DFT results

* C1 Cr1 Mo1 Si2 Y2 [Cm, monoclinic]: DFT (PBEsol) lowest optical phonon at the zone centre (negative if imaginary) 152.2 cm⁻¹
* Ni1 Pt3 Si4 Zr2 [P-4m2, tetragonal], zinc atom occupying a nickel lattice site (ZnNi), 1/4 substitution: mBEEF density of states within about 0.4 eV of the Fermi level 0.327 states/eV per atom
* Al3 Ga4 P7 [Imm2, orthorhombic], neutral phosphorus vacancy (VP) (site 1 of 4), vs. pure elements, 28 atoms/cell: DFT (r2SCAN) defect formation energy 4.27 eV
* C1 Zr3 [R-3m, rhombohedral], (11-20) surface plane, 4.9-Å-thick slab: DFT (r2SCAN) surface energy 2.13 J/m²
* Sr3BiS4 [I4/mmm], (100) surface, 15.0 Å film: hybrid DFT (HSE06) (remark: doubtful: it includes the strain energy of another functional's geometry) surface energy 0.28 J/m²
* Ti8Al [I4/mmm], (001) surface, 5.9 Å film: EAM (force field) surface energy 1.32 J/m²
* C3 Ca1 Mg1 [Pmn2_1, orthorhombic]: DFT (PBEsol) transverse speed of sound in a polycrystal 3.428 km/s, elastic Debye temperature 471.3 K
* Mn4 Rh1 Ta1 [F-43m, cubic], chromium atom occupying a manganese lattice site (CrMn), 1/16 substitution: TM (remark: doubtful: the average over energy may be far from the value at the Fermi level itself, and can even change the other way) density of states within about 0.4 eV of the Fermi level 1.187 states/eV per atom
* C1 Cu4 Se7 Sn2 Zn2 [P1, triclinic], near pair: DFT (r2SCAN) shortest distance between the two C atoms 3.489 Å
* Cd1 F12 Mg1 Sn2 [I4/mmm, tetragonal]: PET-MAD-S 1.6+D3(BJ) (machine-learned potential) shear modulus (Hill average) 19.01 GPa, Young's modulus (Hill average) 50.86 GPa, highest zone-centre vibration of the computed cell 706.8 cm⁻¹, Poisson's ratio (Hill average) 0.337
* Al1 Co2 Zr1 [Fm-3m, cubic], (110) surface plane, 8.5-Å-thick slab: DFT (PBEsol) mean distance to the nearest neighbour 2.504 Å, distance between the film's outermost nuclei 6.512 Å, shortest distance between two atoms 2.426 Å
* Co1 Cu3 Ti4 [P4mm, tetragonal], molybdenum atom occupying a titanium lattice site (MoTi) (site 1 of 3), 1/16 substitution: DFT (PBEsol) substitution energy 0.23 eV
* As1 K1 S3 [P2_1, monoclinic], neutral potassium vacancy (VK), cell size N_atoms = 30: DFT (r2SCAN) computed widest gap near the Fermi level 2.099 eV, computed gap between filled and empty levels 0.000 eV
* Nb1 Te4 [C2/c, monoclinic], copper atom occupying a niobium lattice site (CuNb), 1/6 substitution: DFT (PBEsol) substitution energy 2.75 eV
* TiNbAl2 [P4/mmm]: PBEsol+DMFT largest lasting moment of a d shell in the paramagnet 0.143 μB, largest instantaneous moment of a d shell 1.717 μB
* Mo6 V1 W5 [Immm, orthorhombic]: DFT (PBEsol) density of states within about 0.4 eV of the Fermi level 0.506 states/eV per atom